DFT results

Q: What does r2SCAN meta-GGA give for Sn3Si3CGe5 [Cm]?
A: The DOS near E_F (about ±0.4 eV) is 0.039 states/eV per atom.

Q: What does HSE06 hybrid DFT give for Ga6PSb3As2 [C2]?
A: The alloy formation enthalpy from the C2 parent compounds Ga6PAs5 and Ga6PSb5 is 31.82 meV/atom.

Task: estimate the r²SCAN+SOC result for CoNi4 (110) [I4/m] (3.9 Å thick layer).
Answer: DOS near E_F (about ±0.2 eV) 0.930 states/eV per atom, largest local magnetic moment (spin contribution) 2.042 μ_B and largest magnitude of the atomic orbital moment μ_L 0.067 μ_B

Task: estimate the r²SCAN+rVV10 result for a sheet of MnPdTe2 [R3m] (3 layers).
Answer: DOS near E_F (about ±0.2 eV) 0.441 states/eV per atom, spin polarisation near the Fermi level 27.52 % and largest local magnetic moment (spin contribution) 4.118 μ_B